Computed values

Within HSE06, Au substitutional at the Se site of freestanding single-layer 1T-PtSe2 is found to have a highest accessible stable charge state q of 1 e and a most negative thermodynamically stable charge of -1 e.
The reaction Ge-H* + SiH3Me → Ge-SiH2Me* + H2 (SiH3Me = methylsilane) on H-passivated Ge(100)-2×1 with each dimer atom bonded to one H (1.28 nm² slab cell, gas phase at 10 Pa) was studied in transition-state theory on optB88-vdW//r²SCAN+rVV10 (remark: not checked against measurements; other bonds change too), where its log10 k in s⁻¹ for the product desorption step at 250 °C equals 12.6.
The reaction RuCp2 → C10H9Ru* + H* (by C-H scission, on the surface's metal atoms; RuCp2 = bis(cyclopentadienyl)ruthenium) at a full inhibitor layer of ethanol (bound by EtOH → C2H5O* + ½ H2; 6.7 per nm²) on bare (100) face of TiN (1.78 nm² slab cell, gas phase at 10 Pa) was studied in transition-state theory on r²SCAN+rVV10 (remark: not checked against measurements; from a constrained structure, not a true saddle; with estimated vibrations), where its Arrhenius Ea of the reaction from the adsorbed state at 250 °C equals 2.88 eV, its log10 A (s⁻¹), reaction from the adsorbed state, 250 °C equals 12.8, its log10 of the rate constant from the adsorbed state in s⁻¹ at 250 °C equals -15.0 and its log10 of the reaction probability at 250 °C equals -27.6.
HF2⁻ attack on a Ge(SiH3)2(OH)-SiH3 cluster representing SiGe with Ge–Si bond rupture in aqueous medium (reactants plus 3 explicit H2O, etchant conc. 1 M, direct non-adduct route) was studied in ωB97M-V/SMD//B3LYP-D4 (remark: this method missed its lab check; the change with temperature is unreliable; a structure keeps a stray imaginary mode; ωB97M-V's barriers for Ge and SiGe are far above those from measured etch rates), where its ΔG‡ at 80 °C (maximum rise in G from the reactants or any prior minimum) equals 157.7 kJ/mol and its log₁₀(k_TST/s⁻¹) per bond (80 °C, [etchant] = 1 M) equals -10.5.
CaNi2Ge2 [I4/mmm] was studied in HSE06 (remark: not checked against measurements; this method has a lower state, which isn't used), where its ρλ along the a axis at constant λ equals 9.14 ×10⁻¹⁶ Ω m², its ρ₀λ product along c (constant mean free path approximation) equals 11.0 ×10⁻¹⁶ Ω m² and its orientation-averaged ρ₀λ figure of merit in the constant-mean-free-path approximation equals 9.68 ×10⁻¹⁶ Ω m².
Within r²SCAN with semicore states, an O atom (bonded to 3 In at 2.07 to 2.10 Å) in In-Ga-Zn oxide (amorphous, 10:1:1 metal atomic ratio) (pristine, quenched model 2) (remark: such values missed their lab check; a learned potential made the glass) is found to have a ¹⁷O quadrupole coupling constant (C_Q) of 5.23 MHz.
Within harmonic transition-state theory on r²SCAN+rVV10//rev-vdW-DF2, the reaction cyclo[C(CH2CH3)(SiCl2)CHCHCHCH]* → cyclo[C(CH2CH3)(SiCl)CHCHCHCH]* + Cl* on Ni/Si-terminated NiSi(111) (remark: the same calculation in rev-vdW-DF2 missed its lab check on barriers; the surface itself rearranges; the saddle has no imaginary mode on a rigid slab; the barrier may be too low, as DFT didn't follow the whole path) is found to have a lg(k_rev/s⁻¹) at 300 °C, site-normalised, unit coverages of 5.1.
An In atom (bonded to 5 O; 3.30 Å from the defect) at interstitial H (charge -1; as H on metal; nearest metals Ga at 1.6 Å, In at 1.8 Å, Ga at 3.3 Å, In at 3.3 Å and In at 3.5 Å) in amorphous oxide of In and Ga in the atomic ratio 1:1 was studied in r²SCAN (remark: not checked against measurements; a learned potential made the glass; usually not the lowest form at this charge; includes a lasting rearrangement of the glass; without the cell's charged background, about 0.2 eV higher per unit of positive charge; with the core hole its sign may differ), where its initial-state In 1s core-level shift (CLS) from the mean In binding energy in the defect-free film equals 0.09 eV and its initial-state ΔBE(In 1s) vs. the same atom without the defect equals 0.04 eV.